First-principles data

| compound | functional | remark | result |
|---|---|---|---|
| cubic TiN(100)/orthorhombic Sr3As4(010) interface | r²SCAN+rVV10 with HSE06 band edges | this method failed a lab check: a barrier's change between two metals on one substrate | barrier height ΦBn 0.0661 eV; barrier height ΦBp 1.06 eV |
| rhombohedral Bi2Te3(0001)/monoclinic Ba2Bi2O5(10-1) | r²SCAN+rVV10 | - | work of separation 0.291 J m⁻²; shortest interatomic distance across the interface 3.07 Å; interface dipole barrier 0.418 eV |
| 2D heterostructure SrFI/GaSe | r²SCAN+rVV10 | - | Eb 9.94 meV Å⁻²; van der Waals gap 3.73 Å; interfacial dipole step ΔV -0.0423 eV |
| bcc Nb(111)/trigonal MgO2H2(0001) | r²SCAN+rVV10 | this method failed a lab check: work of separation | work of separation 0.693 J m⁻² |
| β-Al0.25In0.25Ga1.5O3/β-Al0.25In0.5Ga1.25O3 on β-Al0.25In0.25Ga1.5O3(010) | a dielectric-dependent hybrid + spin-orbit coupling | - | conduction band discontinuity ΔEc (positive if higher in β-Al0.25In0.5Ga1.25O3) -0.263 eV; computed band gap Eg of β-Al0.25In0.25Ga1.5O3 4.94 eV; computed band gap Eg of β-Al0.25In0.5Ga1.25O3 4.57 eV |
| cubic AcH2(110)/tetragonal PbTiO3(100) | r²SCAN+rVV10 | this method failed a lab check: work of separation | work of separation 2.28 J m⁻² |
| orthorhombic Sr2Ta2O7(010)/cubic InP(100) | r²SCAN+rVV10 | - | work of separation 0.732 J m⁻²; shortest interatomic distance across the interface 2.26 Å; interface dipole barrier -0.341 eV |
| Hf0.7Ca0.3O1.7–GaN interface | r²SCAN with hybrid band edges | a learned potential made the glass; this method failed a lab check: barrier for electrons | conduction-edge offset (Hf0.7Ca0.3O1.7 relative to GaN) 2.07 eV |
| tetragonal NbAs(101)/orthorhombic Gd3NbO7(111), fit 2 | r²SCAN+rVV10 | - | shortest interatomic distance across the interface 2.06 Å; interface dipole barrier -0.0128 eV |
| fluorite CaF2(111)/trigonal HfSe2(0001) | r²SCAN+rVV10 with HSE06 band edges | - | valence band discontinuity ΔEv (positive if higher in CaF2) -3.74 eV; conduction band discontinuity ΔEc (positive if higher in CaF2) 4.76 eV |
| Fm-3m CaSe(100) on P-3m1 SrZn2P2(0001) | r²SCAN+rVV10 with HSE06 band edges | - | valence band discontinuity ΔEv (positive if higher in CaSe) -0.895 eV; conduction band discontinuity ΔEc (positive if higher in CaSe) 0.506 eV |
| fcc Au(100)/tetragonal K2UO4(001) | r²SCAN+rVV10 | this method failed a lab check: work of separation | work of separation 0.435 J m⁻² |
| tetragonal Bi2OS2(001)/cubic SrO(100) | r²SCAN+rVV10 with HSE06 band edges | - | valence band discontinuity ΔEv (positive if higher in Bi2OS2) -0.0781 eV; conduction band discontinuity ΔEc (positive if higher in Bi2OS2) -3.91 eV |
| Ia-3 Lu2O3(110) on P-4m2 AlInP2(112) [zincblende (110)] | r²SCAN+rVV10 with HSE06 band edges | - | valence band discontinuity ΔEv (positive if higher in Lu2O3) -1.82 eV; conduction band discontinuity ΔEc (positive if higher in Lu2O3) 1.71 eV |
| orthorhombic MoO3(100)/cubic SrTiO3(110) | r²SCAN+rVV10 | - | work of separation 0.328 J m⁻²; shortest interatomic distance across the interface 2.71 Å; interface dipole barrier 0.214 eV |
| Ge impurity in Cu at T = 400 K | DFT-r2SCAN | - | grain-boundary segregation free energy ΔG_seg -0.411 eV; lowest site segregation energy ΔE_seg -0.565 eV; volume increase per atom of solute in solid solution 3.68 Å^3 |